DFT results

formula, symmetry, method, volume [Å³ per atom]
ScIn3O3, P-3, r²SCAN, 17
FeAuSi2, P4/mmm, r²SCAN, 13
Ba3ZrO5, C2, r²SCAN, 18
La3Rh2Pt, P6322, r²SCAN, 25
InGa2Ge3, P6/mmm, r²SCAN, 20
Cs2PbZnO4, I-4, r²SCAN, 20
AgZrO3, P21, r²SCAN, 13
Ag2Be2SnS5, P21/c, r2SCAN+rVV10, 19
AlSn3Sb3, Pnma, r2SCAN+rVV10, 28
Ni2Bi, Pnma, r2SCAN+rVV10, 15
TaTc3O12, Im-3m, r²SCAN, 13
Hf5Nb3, C2/m, r²SCAN, 21
LaMoGa, Imma, r²SCAN, 21
NbP2Se6, P1, r2SCAN+rVV10, 26
CoPdZrO6, Pca21, r2SCAN+U, 10
SmAgUO5, P-1, r2SCAN+rVV10, 15